Simulation summary

gallium monophosphide, $\mathrm{Cu_{i}}$ center, charge state +1 by DFT (PBEsol) → Cu–P distance to the 4 nearest P neighbors 2.40 angstrom, force constant k of the Cu–P stretch (4 nearest P atoms) 2.3 eV/Å², Cu–Ga distance to the 6 nearest Ga neighbors 2.79 angstrom, force constant k of the Cu–Ga stretch (6 nearest Ga atoms) 1.0 eV/Å²
zinc-blende AlP in F-43m, interstitial Cu, charge +1 by hybrid DFT (HSE06) → Cu–P distance to the 4 nearest P neighbors 2.39 angstrom, force constant k of the Cu–P stretch (4 nearest P atoms) 2.7 eV/Å², Cu–Al distance to the 6 nearest Al neighbors 2.79 angstrom, force constant k of the Cu–Al stretch (6 nearest Al atoms) 1.1 eV/Å²